Computed values

Q: What does DFT-PBEsol give for CsRb3O4 in C2, no. 5?
A: The incompressibility is 31 GPa.